According to DFT (r2SCAN), ordered InP0.75As0.25 (space group P3m1) (+2.4% uniaxial deformation along [0001], cell otherwise fixed) has a computed direct band gap of 0.502 eV.

According to DFT-PBEsol, NiCrF6 (space group R-3) has a volume per atom of 11.4 Å^3/atom.

At the PET-OMat-S (machine-learned potential) level, LaTaGe (space group P4/nmm) shows an E_f of -0.50 eV atom⁻¹.

At the DFT-PBEsol level, B2NP (space group R3m) (under biaxial strain of +1.5% in the (0001) plane) shows a lowest Γ-point phonon frequency excluding acoustic modes (imaginary reported as negative) of 189.7 cm-1.